We ran DD-PBE0 + transition-state theory with r2SCAN prefactors on hydrogen interstitial defect in a-In-Zn-O, In/Zn = 1/5 (150-atom sample no. 1) (remark: a learned potential made the glass; the activation energy is too high, to judge by measurements) and found that its Arrhenius activation energy of the defect diffusivity (q = +1, 100–400 °C) is 1.27 eV and its log10 of the frequency factor D$_{0}$ for diffusion in cm²/s, charge +1, 100–400 °C is -0.8.
When a vacancy of Ti in rutile TiO2 (P42/mnm) (charge -3, spin 1/2, about C1 symmetry, nucleus: Ti with 6 O at 1.86 to 2.11 Å, 3.2 Å from the atom with the most spin) is calculated with r2SCAN on HSE06 geometries (remark: this charge is never the stable one), the ⁴⁷Ti quadrupolar coupling constant is -14.3 MHz and the spin density integrated over the atom's Voronoi cell is -0.002 electrons.
When the gas-phase reaction CrF → Cr + F is calculated with a collision-limit estimate on ωB97M(2)//PBE0-D3(BJ) (remark: not checked against measurements), the common logarithm of an upper bound on the high-pressure-limit rate constant in s⁻¹ at 200 °C is -38.8, the common logarithm of an upper bound on the high-pressure-limit rate constant in s⁻¹ at 300 °C is -29.4 and the common logarithm of an upper bound on the high-pressure-limit rate constant in s⁻¹ at 400 °C is -22.8.
When aluminum substituting for indium together with added hydrogen near the amorphous HfO$_{2}$/amorphous In$_{3}$GaZn$_{2}$O$_{8}$ interface (3.3 Å into the amorphous In3GaZn2O8 from interface 1) is calculated with HISS (remark: one site in one model; not checked against measurements), the DFT reaction energy of passivation against H$_{2}$ molecules, E$_{F}$ at mid-gap in amorphous In$_{3}$GaZn$_{2}$O$_{8}$ (negative values exothermic) is -1.56 eV.
We ran r2SCAN+rVV10//rev-vdW-DF2 on the reaction RuH(PF3)2* → Ru(PF3)2* + H* on Al-terminated RuAl(100) (remark: this method puts whole depositions too far uphill) and found that its energy change of the surface reaction, each species adsorbed on its own is 0.56 eV.
When a freestanding (111)-oriented ZrO$_{2}$ thin film 2 cation layers thick, cut from the ferroelectric orthorhombic Pca2_1 phase (polar axis c, with 1 × (F⁻ added on the positive face and O replaced by F on the negative face) per 46 Å² cell) is calculated with LDA on r2SCAN+rVV10 geometries (remark: not checked against measurements), the surface energy per unit area (mean of both faces, relative to the crystal and free HF and H2O at 0 K) is 0.93 J m-2, the ΔE vs. bulk m-phase (P21/c) and free HF and H$_{2}$O at 0 K is 706.2 meV per cation, the bulk energy of the parent phase with respect to monoclinic P21/c bulk is 40.1 meV per cation, the reaction energy per pair of surface charges added to the bare film, consuming HF and releasing H$_{2}$O (negative = favorable) is -2.717 eV and the vacuum level difference between the polar faces (positive minus negative) is 0.51 eV.
When pseudomorphic Pd/W(110) is calculated with GGA-PBEsol (remark: the same calculation in r2SCAN+rVV10 missed its lab check on wetting), the incremental formation energy per atom of layer 1 vs. unstrained bulk metal (negative values indicate wetting) is -0.91 eV, the energy per atom to add ML 2, referenced to strain-free bulk metal is 0.03 eV, the energy per atom to add ML 3, referenced to strain-free bulk metal is 0.16 eV, the change in surface energy on adding the first monolayer, relative to the bulk metal is -2.08 J m-2, the average energy per atom to desorb the whole first monolayer as free atoms is 5.36 eV and the first-monolayer subsurface energy relative to the surface overlayer, per atom (negative if burial is favoured) is 1.24 eV.
When gaseous TeBr(NH2) (name: amidobromotellurium) is calculated with PBE0-D3(BJ)//ωB97X-D3(BJ) (remark: not checked against measurements), the vertical ionization energy is 8.37 eV, the adiabatic ionization potential is 8.17 eV, the electron affinity at the fixed neutral geometry is 0.41 eV, the EA (adiabatic) is 1.56 eV and the vertical detachment energy of the anion is 2.62 eV.
We ran scalar-relativistic LDA on an isolated pair of neutral Ag and Cs atoms (lowest electronic state found, head-on collision, by centre-of-mass energy) (remark: not checked against measurements) and found that its minimum interatomic separation R$_{min}$ in a collision at 1 eV is 2.110 Å, its minimum interatomic separation R$_{min}$ in a collision at 3 eV is 1.981 Å, its minimum interatomic separation R$_{min}$ in a collision at 10 eV is 1.758 Å, its minimum interatomic separation R$_{min}$ in a collision at 30 eV is 1.511 Å, its minimum interatomic separation R$_{min}$ in a collision at 100 eV is 1.230 Å and its minimum interatomic separation R$_{min}$ in a collision at 300 eV is 0.987 Å.
When the reaction Ru(C2H5)Cp(CO)2(g) + 7 HCOOH(g) → Ru(s) + 16 CO(g) + 12 H2(g) is calculated with rev-vdW-DF2 (remark: this method missed its lab check, putting depositions too far uphill), the reaction energy from total electronic energies is 19.06 eV, the reaction free energy at 200 °C with each gas at 1 bar is 2.66 eV, the reaction free energy at 300 °C with each gas at 1 bar is -0.09 eV and the reaction free energy at 400 °C with each gas at 1 bar is -2.85 eV.
We ran r2SCAN on r2SCAN+rVV10 geometries on a C atom (bonded to 3 H and C) of intact adsorbed EtOH on dehydrated amorphous SiO$_{2}$ with strained, exposed Si sites and 1.4 free OH/nm² (coverage 0.69 per nm²) (remark: one small patch, and a learned potential made the glass; the surface is metastable, as it has a lower form) and found that its Bader effective charge of carbon in the ground state is -0.06 e, its QTAIM charge of C in the presence of the core hole, including the hole's charge is -1.13 e and its Bader electrons gained by the adsorbate upon core-hole creation (overestimates the charge transfer) is 0.08.
When the reaction O-H* + MoOCl4 → O-MoOCl3* + HCl on amorphous RuO$_{2}$ film on Ru(0001) bearing 3.8 OH/nm² (model of the native oxide on Ru) (1.57 nm² cell, gas at 10 Pa) is calculated with transition-state theory on r2SCAN+rVV10 (remark: this method missed its lab check on sticking probabilities; includes a rearrangement of the surface; its electronic state is in doubt; one patch of a glass that a learned potential made; other bonds change too; with estimated vibrations), the k$_{B}$ T² d ln k/dT for the reaction from the adsorbed state at 250 °C is 0.86 eV, the log10(ν / s⁻¹) of the reaction out of the adsorbed state at 250 °C is 13.1 and the log10 of the rate constant from the adsorbed state in s⁻¹ at 250 °C is 4.9.
We ran rev-vdW-DF2//r2SCAN+rVV10 on the reaction O(surface) + 2 HF(g) → 2 F(surface) + H2O(g) on rearranged fluorinated wurtzite ZnO(10$\bar{1}$0) with surface F, after 2.2 O/nm² are each replaced by 2 F (1.34 nm² cell) (remark: not checked against measurements; a rebuilt layer, which a real surface needn't reach) and found that its integral reaction energy at this coverage, averaged from zero coverage is -1.19 eV and its average reaction energy from 1.5 per nm² to this coverage is -1.00 eV.
We ran HISS on F on O's site in amorphous In-Ga-Zn oxide (In:Ga:Zn = 1:1:4) (at an O site originally bonded to Ga at 1.84 Å, Ga at 1.88 Å, Zn at 2.02 Å, Zn at 2.25 Å) (remark: a learned potential made the glass; not checked against measurements; one site in one model; includes a lasting rearrangement of the glass) and found that its (+/−) defect level below the bottom of the conduction band is -0.64 eV.
When a Si dangling bond (backed by three Si) near the interface of HfSiO4 on Si(001) (0.6 Å into the Si from interface 2, the lower (001) face of Si against HfSiO4) is calculated with HSE06 hybrid DFT (remark: one site in one model; this method missed its lab check), the isotropic 29Si hyperfine parameter at the most spin-polarized atom in charge state 0 is -302.1 MHz.
We ran LAK ΔSCF on r2SCAN geometries on an O atom (neighbours Ga at 1.83 Å (which has 4 O), Ga at 1.85 Å (4 O), Zn at 2.06 Å (4 O)) in amorphous InGaZnO$_{4}$ with a low mass density of 5.53 g cm⁻³ (defect-free, quenched sample 8) (remark: not checked against measurements; a learned potential made the glass) and found that its O 1s core-level shift (CLS) from the mean O binding energy in the pristine film is 0.22 eV.